Calculated properties

Task: estimate the PBEsol result for the band of the twist of NH2 bonded to Hf and Si (mixed with the rock of NH2 bonded to Hf and Si; one mode per cell) at the reacting site after the step N-H* + Hf(NEtMe)4 → N-Hf(NEtMe)3* + HNEtMe on (101) facet of SiO2 (α-cristobalite) terminated by NH2 at an areal density of 4.9 nm⁻² (1.6 nm² supercell) (remark: not checked against measurements; one of several forms of this termination; the product may have lower forms; rough, from few k-points).
Answer: integrated IR absorption intensity per cell, summed over both in-plane polarisations 0.4 km/mol

Task: estimate the rev-vdW-DF2 result for the band of the Si-H stretch of SiH bonded to three Si (12 modes per cell) on Si(110), with one H on each top Si atom (1.3 nm² cell) (remark: not checked against measurements).
Answer: IR intensity per cell with the field normal to the surface 110 km/mol